r2SCAN+rVV10 predicts that amorphous Se0.43As0.27Ge0.15Te0.15 (remark: a learned potential made the glass) has a harmonic heat capacity (500 K) of 0.291 J/(g K) and a harmonic heat capacity (600 K) of 0.292 J/(g K). r2SCAN+rVV10 predicts that amorphous As44Ge16P7Se33 (remark: a learned potential made the glass) has a harmonic heat capacity (100 K) of 0.222 J/(g K), a harmonic heat capacity (150 K) of 0.273 J/(g K), a harmonic heat capacity (200 K) of 0.299 J/(g K), a harmonic heat capacity (250 K) of 0.313 J/(g K), a harmonic heat capacity (300 K) of 0.321 J/(g K) and a harmonic heat capacity (400 K) of 0.330 J/(g K). r2SCAN+rVV10 predicts that amorphous silicon calcium oxynitride (Si0.81Ca0.19O1.455N0.237) (remark: a learned potential made the glass) has a harmonic heat capacity (500 K) of 0.940 J/(g K) and a harmonic heat capacity (600 K) of 0.999 J/(g K). r2SCAN gives amorphous Zr0.54Ti0.21Fe0.18Ni0.07 (remark: a learned potential made the glass) a harmonic heat capacity (100 K) of 0.234 J/(g K), a harmonic heat capacity (150 K) of 0.284 J/(g K), a harmonic heat capacity (200 K) of 0.306 J/(g K), a harmonic heat capacity (250 K) of 0.317 J/(g K), a harmonic heat capacity (300 K) of 0.324 J/(g K) and a harmonic heat capacity (400 K) of 0.331 J/(g K). r2SCAN gives amorphous tungsten-silicon (70 at.% W and 30 at.% Si) (remark: a learned potential made the glass) a harmonic heat capacity (500 K) of 0.175 J/(g K) and a harmonic heat capacity (600 K) of 0.177 J/(g K). r2SCAN+rVV10 gives amorphous Ga13In8Se79 (remark: a learned potential made the glass) a harmonic heat capacity (500 K) of 0.304 J/(g K) and a harmonic heat capacity (600 K) of 0.306 J/(g K). r2SCAN+rVV10 predicts that amorphous Zr57Mg29La14 oxynitride with 50% N (remark: a learned potential made the glass) has a harmonic heat capacity (100 K) of 0.180 J/(g K), a harmonic heat capacity (150 K) of 0.279 J/(g K), a harmonic heat capacity (200 K) of 0.356 J/(g K), a harmonic heat capacity (250 K) of 0.412 J/(g K), a harmonic heat capacity (300 K) of 0.451 J/(g K) and a harmonic heat capacity (400 K) of 0.501 J/(g K). r2SCAN+rVV10 predicts that amorphous Bi0.53Pb0.33Ta0.14Ox (remark: a learned potential made the glass) has a harmonic heat capacity (100 K) of 0.131 J/(g K), a harmonic heat capacity (150 K) of 0.168 J/(g K), a harmonic heat capacity (200 K) of 0.195 J/(g K), a harmonic heat capacity (250 K) of 0.214 J/(g K), a harmonic heat capacity (300 K) of 0.227 J/(g K) and a harmonic heat capacity (400 K) of 0.243 J/(g K). r2SCAN+rVV10 predicts that amorphous In0.41Zn0.4Hf0.19Ox (remark: a learned potential made the glass) has a harmonic heat capacity (500 K) of 0.421 J/(g K) and a harmonic heat capacity (600 K) of 0.433 J/(g K). r2SCAN+rVV10 gives amorphous Al59Si26Zr15 oxide (remark: a learned potential made the glass) a harmonic heat capacity (500 K) of 0.870 J/(g K) and a harmonic heat capacity (600 K) of 0.917 J/(g K). r2SCAN+rVV10 gives amorphous Y0.39Si0.33Al0.28Ox (remark: a learned potential made the glass) a harmonic heat capacity (500 K) of 0.718 J/(g K) and a harmonic heat capacity (600 K) of 0.752 J/(g K). r2SCAN+rVV10 gives amorphous As0.43Te0.32Se0.25 (remark: a learned potential made the glass) a harmonic heat capacity (500 K) of 0.265 J/(g K) and a harmonic heat capacity (600 K) of 0.266 J/(g K).